First-principles data

[r2SCAN meta-GGA] Zn at the Cu(111)/Ti(0001) coincidence interface, areal solute density 1/0.66 nm⁻², commensurate 4:3 surface cells, θ = 30°, ε(Ti) = -0.6%, -0.6% (remark: not checked against measurements; an idealized interface, with no sites tried inside the Ti): impurity segregation energy from substitutional solution in bulk copper, energetically most favourable site (negative if bound) = -0.01 eV
[r2SCAN meta-GGA] Rh in the symmetric tilt Σ3(111)/[1-10] GB of fcc Cu, Cu substitutional site, 2.1 Å off the boundary plane, 1 solute/0.66 nm² (remark: this method missed its lab check): dopant or impurity segregation energy, bulk Cu substitutional site as zero (negative if trapped) = 0.04 eV
[r2SCAN meta-GGA] Mg segregated to the coincidence interface between Cu(001) and TiN(001), solute replacing the most compressed Cu atom, one per 0.83 nm², 13:9 surface-cell coincidence, 33.7° rotation, strain on TiN 1.5% and 1.5% (remark: not checked against measurements; an idealized interface, with no sites tried inside the TiN): dopant or impurity segregation energy, bulk Cu substitutional site as zero (negative if trapped) = -0.17 eV